CmAt3 (R-3, rhombohedral) / r²SCAN+rVV10 shifted to the HSE06 gap / n(0): 2.19 / optical dielectric constant: 4.79 / refractive index at 589 nm: 2.29 / zero-frequency electronic birefringence Δn(0): 0.027 / birefringence at a wavelength of 589 nm: 0.038 / Abbe's number: 16
CdS (R3m) / r²SCAN+rVV10 shifted to the HSE06 gap / n(0): 2.29 / optical dielectric constant: 5.25 / refractive index at 589 nm: 2.51 / zero-frequency electronic birefringence Δn(0): 0.002 / birefringence at a wavelength of 589 nm: 0.002 / optical absorption edge at 1 μm⁻¹ (direct transitions only): 2.19 eV; vs experiment: CdS (P63mc): refractive index = 2.5 (visible spectrum), electronic permittivity = 5.27 (298 K), size of the birefringence = 0.017 (single crystal, at 1400 nm)
CuGaSeS (I2_12_12_1, orthorhombic) / r²SCAN shifted to the HSE06 gap / n(0): 2.71 / optical dielectric constant: 7.33 / refractive index at 589 nm: 3.03 / zero-frequency electronic birefringence Δn(0): 0.015 / birefringence at a wavelength of 589 nm: 0.056 / optical absorption edge at 1 μm⁻¹ (direct transitions only): 1.83 eV
Zr2ON2 (P1, triclinic) / r²SCAN shifted to the HSE06 gap / n(0): 2.56 / optical dielectric constant: 6.57 / refractive index at 589 nm: 2.69 / zero-frequency electronic birefringence Δn(0): 0.015 / birefringence at a wavelength of 589 nm: 0.019 / Abbe's number: 16
actinium copper cobalt oxide (Ac2CuCoO6) (C2/m, monoclinic) / r²SCAN+U shifted to the HSE06 gap / n(0): 2.83 / optical dielectric constant: 8.00 / refractive index at 589 nm: 4.79 / zero-frequency electronic birefringence Δn(0): 0.178 / birefringence at a wavelength of 589 nm: 1.643 / optical absorption edge at 1 μm⁻¹ (direct transitions only): 2.06 eV
Li2Hf(BO3)2 (P-3) / r²SCAN+rVV10 shifted to the HSE06 gap / n(0): 1.70 / optical dielectric constant: 2.88 / refractive index at 589 nm: 1.72 / zero-frequency electronic birefringence Δn(0): 0.059 / birefringence at a wavelength of 589 nm: 0.061 / Abbe's number: 59
copper indium oxide (Cu2InO4) (I4_1/a, tetragonal) / r²SCAN shifted to the HSE06 gap / n(0): 2.76 / optical dielectric constant: 7.64 / refractive index at 589 nm: 3.10 / zero-frequency electronic birefringence Δn(0): 0.587 / birefringence at a wavelength of 589 nm: 1.155 / optical absorption edge at 1 μm⁻¹ (direct transitions only): 1.83 eV
Rb2MgSnTe4 (I-42m) / r²SCAN+rVV10 shifted to the HSE06 gap / n(0): 2.49 / optical dielectric constant: 6.19 / refractive index at 589 nm: 2.81 / zero-frequency electronic birefringence Δn(0): 0.230 / birefringence at a wavelength of 589 nm: 0.319 / optical absorption edge at 1 μm⁻¹ (direct transitions only): 2.47 eV
actinium indium plutonium telluride (AcIn2PuTe4) (P2/m, monoclinic) / r²SCAN+rVV10 shifted to the HSE06 gap / n(0): 3.14 / optical dielectric constant: 9.89 / refractive index at 589 nm: 3.28 / zero-frequency electronic birefringence Δn(0): 0.048 / birefringence at a wavelength of 589 nm: 0.174 / optical absorption edge at 1 μm⁻¹ (direct transitions only): 1.19 eV
C20H16Cl2N4O8Pt (P-1, triclinic) / r²SCAN+rVV10 shifted to the HSE06 gap / n(0): 1.90 / optical dielectric constant: 3.59 / refractive index at 589 nm: 1.98 / zero-frequency electronic birefringence Δn(0): 0.501 / birefringence at a wavelength of 589 nm: 0.611 / Abbe's number: 13
cesium palladium uranium sulfide (Cs2Pd4U6S17) (P4/mnc, tetragonal) / r²SCAN shifted to the HSE06 gap / n(0): 2.75 / optical dielectric constant: 7.57 / refractive index at 589 nm: 3.45 / zero-frequency electronic birefringence Δn(0): 0.090 / birefringence at a wavelength of 589 nm: 0.211 / optical absorption edge at 1 μm⁻¹ (direct transitions only): 1.78 eV
C12H10CuIN6 (P-1, triclinic) / r²SCAN+rVV10 shifted to the HSE06 gap / n(0): 1.95 / optical dielectric constant: 3.82 / refractive index at 589 nm: 2.08 / zero-frequency electronic birefringence Δn(0): 0.446 / birefringence at a wavelength of 589 nm: 0.489 / optical absorption edge at 1 μm⁻¹ (direct transitions only): 2.33 eV
SrSnSe2 (R-3m) / r²SCAN+rVV10 shifted to the HSE06 gap / n(0): 2.91 / optical dielectric constant: 8.47 / refractive index at 589 nm: 3.35 / zero-frequency electronic birefringence Δn(0): 0.060 / birefringence at a wavelength of 589 nm: 0.131 / optical absorption edge at 1 μm⁻¹ (direct transitions only): 2.03 eV
lanthanum scandium vanadium oxide (La2ScVO6) (P2_1/c, monoclinic) / r²SCAN+U shifted to the HSE06 gap / n(0): 2.10 / optical dielectric constant: 4.41 / refractive index at 589 nm: 2.15 / zero-frequency electronic birefringence Δn(0): 0.058 / birefringence at a wavelength of 589 nm: 0.064 / Abbe's number: 32
barium strontium tin oxide (BaSr3Sn4O12) (Pm, monoclinic) / r²SCAN shifted to the HSE06 gap / n(0): 1.95 / optical dielectric constant: 3.79 / refractive index at 589 nm: 1.99 / zero-frequency electronic birefringence Δn(0): 0.011 / birefringence at a wavelength of 589 nm: 0.011 / Abbe's number: 30
cesium silver platinum oxide (Cs2AgPtO4) (Amm2, orthorhombic) / r²SCAN shifted to the HSE06 gap / n(0): 2.04 / optical dielectric constant: 4.16 / refractive index at 589 nm: 3.46 / zero-frequency electronic birefringence Δn(0): 0.691 / birefringence at a wavelength of 589 nm: 3.420 / optical absorption edge at 1 μm⁻¹ (direct transitions only): 1.41 eV